Simulation summary

r2SCAN+rVV10 predicts that rhombohedral KInH (#166) has a magnitude of the In quadrupole coupling constant of 175 MHz, a maximum indium nuclear quadrupole resonance (NQR) frequency of 29.1 MHz, an electric field gradient Vzz at H of 0.52 ×10²¹ V/m², an asymmetry parameter of the electric field gradient at H of 0.00, a magnitude of the H quadrupole coupling constant of 0.036 MHz and a maximum hydrogen nuclear quadrupole resonance (NQR) frequency of 0.027 MHz.
r2SCAN shifted to the HSE06 gap + spin-orbit coupling gives orthorhombic Li8Bi2Po (#71) a calculated offset of the absorption onset above the band gap of 0.33 eV, a direct absorption edge (α = 10 μm⁻¹) of 2.16 eV, a direct contribution to the absorption coefficient at 589 nm of 8.2 per μm and a limiting efficiency of a 0.5-micrometre-thick solar cell based on the direct absorption spectrum of 15.2 %.
r2SCAN+rVV10 gives C14H14CuN8O12 (P-1) a C24 of -16.0 GPa, a C25 of 0.4 GPa, a C26 of -14.9 GPa, a C34 of -7.4 GPa, a C35 of 0.9 GPa and a C36 of -5.3 GPa.
r²SCAN gives monoclinic Y2AgGe2 (#12) an average volume per atom of 21.6 Å3/atom.